Computed values

r²SCAN predicts that the (12-30) surface of Sr3V2O3S4 (P63) (ending in Sr (out of Sr2O) over O, S, O (out of OS), S (out of OS), VS, SrO (out of Sr2O) and S, from the bulk band edges) has an ionization potential of 3.43 eV.
HSE gives a germanium–carbon defect pair (GeGa–CN) in GaN (gallium nitride) a binding energy of the complex (Fermi energy at mid-gap, energy cost of separating the pair) of 0.98 eV, a binding energy of the complex (Fermi energy at the conduction band edge, energy cost of separating the pair) of 0.98 eV and a binding energy of the complex (neutral defects, energy cost of separating the pair) of 3.39 eV.
r²SCAN gives a (10-10)-oriented surface of La$_3$MnGaS$_7$ (lanthanum manganese gallium sulfide) (P6$_3$) (S-terminated, with S and La beneath) an outward relaxation of surface S atoms relative to the slab center of -0.12 Å.
r2SCAN with HSE06 band edges gives a copper-for-magnesium substitution (CuMg) in zincblende MgS an ε(0/+1) − E$_v$ of 0.70 eV, an E$_c$ − ε(0/+1) of 3.83 eV, an ε(-1/0) − E$_v$ of 2.09 eV and an E$_c$ − ε(-1/0) of 2.43 eV.
r²SCAN predicts that a (100) slab of InCo<sub>2</sub>Sm (Pmma) (outermost layer Co, subsurface SmCoIn and, on the other side, outermost layer SmCoIn, subsurface Co) has an average surface energy of 1.39 J/m2 and an average tensile surface stress (τ$_{11}$ + τ$_{22}$)/2 of 1.9 N/m.
HSE predicts that the (011) surface of SrErCuS3 (Cmcm) (ending in Cu over S, from the bulk band edges) (remark: 4f levels left out) has an electron affinity of 3.82 eV.
r²SCAN gives a (100)-oriented surface of Co$_3$Ga$_2$Al intermetallic (P4/mmm) (terminated by a half layer of Ga$_2$Al, with 3 Co beneath) an on-site magnetic moment μ of the outermost Co atoms of 1.05 μB.
r²SCAN predicts that a (0001)-oriented surface of Ti$_3$NbAl$_2$C$_2$ (titanium niobium aluminum carbide) (P3m1) (Ti-terminated, with C, Ti, Al and Nb beneath) has a WF of 4.74 eV.
r²SCAN predicts that the (10-11) surface of Ba3Ga2Al3 (P63/mmc) (ending in Ba over Ga) has a WF of 2.54 eV.
r2SCAN+rVV10 with HSE06 band edges gives Tl on Pb's site in rock-salt PbSe (Fm-3m) (in the growth that favours it most) a midgap formation energy of -0.16 eV.
r2SCAN with HSE06 band edges predicts that a lithium-for-magnesium substitution (LiMg) in wolframite-type MoMgO$_4$ (P2/c) (at the chemical potential limit most favorable to the defect) has a defect formation energy ΔH$_D$,q (q = +1, E$_F$ = E$_V$) of 1.54 eV, a defect formation energy ΔH$_D$,q (q = 0, E$_F$ = E$_V$) of 1.95 eV and a defect formation energy ΔH$_D$,q (q = -1, E$_F$ = E$_V$) of 2.91 eV.
r2SCAN with HSE06 band edges gives Co on Sr's site in Sr3BN3 (P4/mmm) (site 1a at 0 0 0) a zero-phonon line for electron capture in charge state +3 of 0.79 eV, a Franck-Condon shift d$_{FC}$ for capture of an electron by a center of charge +3 of 0.56 eV, a ⟨ħω⟩ (e⁻ capture, initial q = +3) of 40 meV, a lower limit of the Huang-Rhys parameter for electron capture at q = +3 of 14.0 and a classical activation energy for non-radiative electron capture by a centre of charge +3 of 0.02 eV.
r2SCAN with HSE06 band edges predicts that a silver-on-cadmium antisite defect (AgCd) in CdCuAgSiS$_4$ (I-4) has an ε(-1/0) − E$_v$ of 0.16 eV and an E$_c$ − ε(-1/0) of 1.96 eV.
r2SCAN+rVV10 gives CrS$_2$ (chromium sulfide) (R3m) a magnetic moment per atom of 0.00 μB/atom.
HSE gives an oxygen–carbon defect pair (O$_{i}$–C$_{Si}$) in 4H-SiC (remark: C_Si–O_i(+1) can rearrange into a lower defect; C_Si–O_i can rearrange into a lower defect) a spin magnetic moment in the +1 charge state of 1 μB.
r2SCAN with HSE06 band edges predicts that an interstitial hydrogen atom (H$_{i}$) in Y$_2$Mo$_3$O$_{12}$ (yttrium molybdenum oxide) (Pba2) has a ZPL position for hole capture by a center of charge 0 of 4.15 eV, a reorganisation energy λ for hole capture by a centre of charge 0 of 1.19 eV, an average phonon energy for hole capture in charge state 0 of 77 meV, a Huang–Rhys factor (lower bound) for hole capture in the 0 charge state of 15.5, a classical hole capture barrier from the configuration coordinate diagram (initial charge 0) of 1.83 eV and an E$_{em}$ (radiative h⁺ capture, initial charge 0) of 2.95 eV.